According to GGA-PBEsol, SrLaAuSTe$_2$ (Cmcm) (remark: doubtful: two programs disagree under PBEsol) has a mean electron mass of 0.43 m_e. According to r²SCAN+rVV10, a 2D slab of Sb$_6$S$_4$Se$_2$Te$_3$ (Cm) (1 layer) has a mean electron mass of 0.14 m_e. According to WC, La2NiTiO6 (P21/c) (remark: doubtful) has a mean electron mass of 1.09 m_e. According to HISS, InSe$_3$ (P1) has a mean electron mass of 0.30 m_e.